{"compound": "Gd2ZnTiO6", "space_group": "P21/c", "method": "r²SCAN", "formation enthalpy [eV/atom]": -3.3}
{"compound": "tetragonal Ag2BeSiTe4", "space_group": "I-4, tetragonal", "system": "(101) slab", "method": "r2SCAN+rVV10", "specific surface energy [J/m2]": 0.5}
{"compound": "monoclinic Al2Cu2SeTe3", "space_group": "C2, monoclinic", "method": "r²SCAN", "net magnetization [Bohr magnetons per atom]": 0.0}
{"compound": "orthorhombic Al4Ca2O18Si5", "space_group": "Cccm, orthorhombic", "system": "temperature: 300, mass of: Ca, mass: 24.3", "method": "Boltzmann equation in r2SCAN, with Ca's mass set to 24.3", "mean relative phonon linewidth at room temperature (BTE, r2SCAN, one element's mass changed) [%]": 1.24, "off-diagonal share of the phonon thermal conductivity at room temperature from r2SCAN Boltzmann transport with one atomic species assigned a different mass [%]": 11.57, "relative weight of four-phonon processes in the scattering of heat-conducting phonons at room temperature after changing the mass of one atomic species (r2SCAN Boltzmann transport) [%]": 11.6, "mean free path above which phonons carry half of the heat at room temperature (Boltzmann transport equation, r²SCAN, altered mass for one element) [nm]": 72.7}
{"compound": "Cu3Si", "space_group": "P63/mmc", "method": "r2SCAN, from the optical spectrum", "Drude plasma frequency [eV]": 7.42}
{"compound": "trigonal O9Sr4Ta2", "space_group": "P-3c1, trigonal", "method": "Boltzmann equation in r2SCAN", "Wigner coherence term as a fraction of the total lattice thermal conductivity at room temperature (r2SCAN, Boltzmann transport) [%]": 24.74, "r2SCAN Boltzmann-transport lattice thermal conductivity anisotropy (highest/lowest direction) at room temperature": 1.20, "minimum principal component of κph(300 K) from the BTE at the r²SCAN level [W/m·K]": 1.70, "mean relative spectral width of the phonon modes at room temperature from Boltzmann transport theory at the r²SCAN level [%]": 3.84, "isotropic average of the lattice thermal conductivity at room temperature at the r2SCAN level [W/m·K]": 1.82}
{"compound": "orthorhombic Al10Fe2Y", "space_group": "Cmcm, orthorhombic", "system": "(010) slab, treated as non-magnetic", "method": "LDA", "specific surface energy [J/m2]": 1.6}
{"compound": "rhombohedral OPSmZn", "space_group": "R-3m, rhombohedral", "method": "HSE", "remark": "4f levels left out", "theoretical band gap [eV]": 2.0}
{"compound": "orthorhombic CaO5V3", "space_group": "Cmcm, orthorhombic", "system": "start: HSE06", "method": "spin-polarised G0W0@HSE06 (with PBEsol+U's spin-orbit coupling added)", "QP band gap Eg (G0W0/HSE06, with SOC) [eV]": 1.07, "CBM spin splitting (G0W0+SOC, HSE06 starting point) [eV]": 0.00, "HSE06+G0W0+SOC energy of the lowest empty d level relative to the conduction band minimum [eV]": 0.00}
{"compound": "Ho2Re2C3", "space_group": "C2/m", "method": "r²SCAN", "formation enthalpy [eV/atom]": -0.5}
{"compound": "orthorhombic BiCaLi", "space_group": "Pnma, orthorhombic", "method": "HSE", "theoretical minimum direct energy gap [eV]": 1.08, "crystallographic density Dx [g/cm^3]": 5.45, "energy above the convex hull of competing phases [meV/atom]": -82}
{"compound": "orthorhombic GaO3Sc", "space_group": "Pna2_1, orthorhombic", "method": "an optimally tuned hybrid (PBE-based)", "tuned amount of Fock exchange in the short range [%]": 27.1, "spread of the Wannier function used for tuning [Å²]": 1.04}
{"compound": "tetragonal OsTa8", "space_group": "I4/mmm, tetragonal", "method": "r2SCAN+rVV10", "theoretical band gap [eV]": 0.0}
{"compound": "triclinic CeHf3O8", "space_group": "P-1, triclinic", "method": "r²SCAN", "κL along a at room temperature (BTE, r2SCAN) [W/m·K]": 3.34, "κph(300 K) parallel to b from the Peierls–Boltzmann equation at the r²SCAN level [W/m·K]": 3.53, "c-axis lattice thermal conductivity at room temperature from the Boltzmann transport equation with r2SCAN [W/m·K]": 2.95, "mean free path above which phonons carry half of the heat at room temperature (Boltzmann transport, r²SCAN) [nm]": 12.9, "κL (avg., isotopically pure, 300 K, r2SCAN-BTE) [W/m·K]": 3.29, "τ_4ph⁻¹/τ_tot⁻¹ for heat-carrying modes (r2SCAN-BTE, T = 300 K) [%]": 7.9}
{"compound": "rhombohedral AsInTeZn", "space_group": "R3m, rhombohedral", "method": "evGW0 from r2SCAN", "Eg^dir (evGW₀) [eV]": 1.19}
{"compound": "rhombohedral N2Ti3", "space_group": "R-3c, rhombohedral", "method": "r²SCAN", "electrical resistivity of a square nanowire 8 nm wide at room temperature (r2SCAN, with any SOC correction) [μΩ·cm]": 49.0, "Drude momentum relaxation time of electrons at room temperature in r2SCAN, with any spin-orbit coupling correction included [fs]": 12.7, "ρph(77 K) from Ziman's formula (r2SCAN, with any SOC correction) [μΩ·cm]": 2.91, "plasma frequency (r2SCAN, with any SOC correction) [eV]": 2.93, "temperature coefficient of the phonon-limited resistivity at room temperature (r2SCAN, with any spin-orbit correction) [% per K]": 0.442, "electrical resistivity anisotropy ratio (max/min)": 1.47}